Computed values

[a mean-field microkinetic model on RPBE//rev-vdW-DF2 (worse than guessing on published processes)] thermal ALD of Mo on Mo(110) using MoI4 and SiH(CH3)3, doses: 10 Pa for 2 s then 100 Pa for 10 s, with 5 s purges (remark: this model missed its lab check; saturation is unsure, as dense layers rebuild the surface; no growth of Mo; that may be false, as this functional puts deposition too far uphill): net Mo loading per cycle at T = 100 °C = 0.0070 atoms/nm²